CdClF (P2_13, cubic) (species: Cl2, start: crystal) was studied in DFT (r2SCAN), where its mass that the first step gives off as Cl2 equals 21.2 %.